First-principles data

In2SeS (space group Imm2), neutral H interstitial, 32-atom cell, from the pure elements by rVV10 → defect formation enthalpy ΔH$_f$ 1.22 eV
Cd$_3$ZnS$_2$Te$_2$ (space group Pmm2), neutral vacancy on the S sublattice (next to 4 Cd), 32-site supercell, all Δμ = 0 relative to the elemental phases by DFT (PBEsol) → defect formation enthalpy ΔH$_f$ 2.64 eV
MgHfPtZn (space group F-43m), neutral N interstitial, 32-site supercell, all Δμ = 0 relative to the elemental phases by r²SCAN+SOC (remark: doubtful: it includes the strain energy of another functional's geometry) → defect formation enthalpy ΔH$_f$ -0.60 eV
ZnBi$_2$O$_6$ (space group P-31m), neutral vacancy on the O sublattice, 27-site supercell, all Δμ = 0 relative to the elemental phases by MACE-MPA-0 (machine-learned potential) → defect formation enthalpy ΔH$_f$ 0.02 eV
Pt$_3$NiCuAl$_7$ (space group Amm2), neutral vacancy on the Pt sublattice (next to 7 Al and 1 Ni), 24-site supercell, all Δμ = 0 relative to the elemental phases by optB88-vdW (remark: doubtful: it includes the strain energy of another functional's geometry) → defect formation enthalpy ΔH$_f$ 3.33 eV
Ti$_3$WGeSi$_7$ (space group P2), neutral Ge antisite on the Si site (site 7 of 7), 36-site supercell, all Δμ = 0 relative to the elemental phases by HSE06 hybrid DFT (remark: doubtful: it includes the strain energy of another functional's geometry) → defect formation enthalpy ΔH$_f$ 0.49 eV
Y$_3$WO$_7$ (space group C222$_1$), neutral vacancy on the W sublattice, 44-site supercell, all Δμ = 0 relative to the elemental phases by DFT (PBEsol) → defect formation enthalpy ΔH$_f$ 5.55 eV
GeSi5 (space group C2), neutral Si vacancy (site 5 of 6), 48-atom cell, Ge-rich by vdW-DF-cx (remark: doubtful: it includes the strain energy of another functional's geometry) → defect formation enthalpy ΔH$_f$ 2.93 eV
Y2Ni4Ga3Si (space group P-4m2), neutral Ga-on-Ni antisite (site 1 of 3), 30-atom cell, from the pure elements by HSE06 hybrid DFT (remark: doubtful: it includes the strain energy of another functional's geometry) → defect formation enthalpy ΔH$_f$ -0.10 eV
Zn8S3Se3Te2 (space group P3m1), neutral Se-on-Te antisite (site 1 of 2), 48-atom cell, from the pure elements by r²SCAN+D3(BJ) → defect formation enthalpy ΔH$_f$ -0.89 eV
PtPd$_2$Te$_6$ (space group P-3m1), neutral O interstitial, 36-site supercell, all Δμ = 0 relative to the elemental phases by HSE06 hybrid DFT (remark: doubtful: it includes the strain energy of another functional's geometry) → defect formation enthalpy ΔH$_f$ 0.13 eV
SnSiO$_4$ (space group Cmmm), neutral H interstitial, 24-site supercell, all Δμ = 0 relative to the elemental phases by r²SCAN+D3(BJ) → defect formation enthalpy ΔH$_f$ 2.41 eV
RuRh$_2$ (space group P-3m1), neutral N interstitial, supercell size: 27 atoms, chemical potential limit: Ru-rich by DFT (PBEsol) → defect formation enthalpy ΔH$_f$ 0.98 eV
silver fluoride (space group P6$_3$/mmc), neutral vacancy on the F sublattice, supercell size: 36 atoms, chemical potential limit: F-rich by r²SCAN+D4 → defect formation enthalpy ΔH$_f$ 2.84 eV
copper(III) oxide (space group Cmmm), neutral Cu self-interstitial, supercell size: 30 atoms, chemical potential limit: Cu-rich by DFT-LDA (remark: doubtful: it includes the strain energy of another functional's geometry) → defect formation enthalpy ΔH$_f$ -0.15 eV
MnNiCl$_6$ (space group P-31m), neutral H interstitial, 24-site supercell, all Δμ = 0 relative to the elemental phases by PET-OMat-S (machine-learned potential) (remark: doubtful: it includes the strain energy of another functional's geometry) → defect formation enthalpy ΔH$_f$ -0.10 eV